{"compound": "ScHf4Rh5", "space_group": "P4/mmm", "system": "(110) surface, 6.9 Å film", "method": "HISS", "calculated bandgap [eV]": 0.0}
{"compound": "Ti6Ga2N", "space_group": "P4/mmm", "system": "neutral Ga vacancy, 36-atom cell", "method": "HSE06", "average DOS within approximately ±0.4 eV of the Fermi level [states/eV per atom]": 0.656}
{"compound": "cubic NbSi (001)", "space_group": "P2₁3", "system": "10.0-Å-thick slab", "method": "optB88-vdW", "calculated bandgap [eV]": 0.0}
{"compound": "tetragonal Ga₂S₃", "space_group": "I4₁md", "system": "Ge substitutional on Ga (Ge_Ga), 1 in every 16 substituted", "method": "LDA", "net spin magnetic moment per cell [μ_B]": 0.999, "maximum atom-resolved spin moment [μ_B]": 0.141}
{"compound": "monoclinic RuPtO₄ (010)", "space_group": "P2₁/c", "system": "6.7-Å-thick slab", "method": "r2SCAN+SOC", "average DOS within approximately ±0.2 eV of the Fermi level [states/eV per atom]": 0.760}
{"compound": "CaCuP", "space_group": "P63/mmc", "system": "Ge substituting for P, 12.5% Ge", "method": "r2SCAN", "unit cell dimension a [Å]": 4.018, "cell parameter along the c axis [Å]": 8.008, "average distance from the impurity site to the 3 nearest atoms [Å]": 2.373, "ΔV_atom/V_atom [%]": 1.528}
{"compound": "orthorhombic CuBiSe₂", "space_group": "Pnma", "method": "r2SCAN", "unit cell dimension a [Å]": 6.536, "lattice parameter b [Å]": 4.106, "cell parameter along the c axis [Å]": 14.97}
{"compound": "tetragonal Ta₂Pt₉In", "space_group": "P4/mmm", "system": "neutral Pt vacancy defect (Vac_Pt) (site 2 of 4), 24-atom supercell, referenced to the pure elements", "method": "r2SCAN", "energy of formation [eV]": 1.8}
{"compound": "orthorhombic WRh₃", "space_group": "Pmmn", "method": "HSEsol", "average DOS within approximately ±0.2 eV of the Fermi level [states/eV per atom]": 0.621}
{"compound": "MoTe2", "space_group": "P-6m2", "system": "sheet, 4 layers", "method": "LDA", "remark": "doubtful", "conduction-band effective mass [m₀]": 0.54}
{"compound": "tetragonal Cs₂Sr₂AsSb", "space_group": "P4mm", "system": "neutral Cs vacancy defect (Vac_Cs) (9-fold site), 24-atom supercell", "method": "HISS", "remark": "doubtful: the k-mesh, or the interpolation on it, may be too coarse", "calculated largest spacing between adjacent energy levels near the Fermi level [eV]": 1.775}
{"compound": "CuPt-ordered Ga2PAs", "space_group": "R3m", "system": "(11-20) surface, 7.8 Å film", "method": "GLLB-SC", "calculated direct gap E_g,dir [eV]": 2.514, "lab value": "GaP0.5As0.5 (alloy, F-43m): smallest direct gap 2.04 eV (polycrystal, 1e+17 carriers per cm³, 300 K, electroreflectance)"}
{"compound": "orthorhombic IrGeP", "space_group": "Pmn2₁", "system": "neutral antisite Ge on the Ir sublattice (Ge_Ir), 24-atom supercell, referenced to the pure elements", "method": "r2SCAN-L", "remark": "doubtful: it includes the strain energy of another functional's geometry", "energy of formation [eV]": 3.7}
{"compound": "B2 CoFe", "system": "Au substitutional on Fe (Au_Fe), 1 in every 16 substituted", "method": "MACE-MPA-0 (machine-learned potential)", "substitution energy [eV]": 1.1}
{"compound": "rhombohedral MgSc₂Hf (101̄0)", "space_group": "R3̄m", "system": "3.7-Å-thick slab", "method": "PBEsol", "remark": "doubtful: a label or description may not fit the structure that was computed", "work function [eV]": 3.5}
{"compound": "cubic Mg₃N₂", "space_group": "Ia3̄", "method": "PBEsol", "ΔE_f [eV per atom]": -0.8, "lab value": "formation enthalpy -461.08 kJ/mol, or -0.95575 eV/atom (298 K)"}